First-principles data

CoAg (space group P3m1), -1% biaxial strain in the (0001) plane; optB88-vdW; density of states within about 0.2 eV of the Fermi energy: 0.601 states/eV per atom; average Fermi velocity: 4.653 10⁵ m/s; near-EF spin polarization: -49.75 %; maximum site-projected spin moment: 1.658 μB
Ba2ZrNbO6 (space group #123), (100)-plane biaxial strain: -2.4%; DFT (PBE); density of states within about 0.2 eV of the Fermi energy: 0.197 states/eV per atom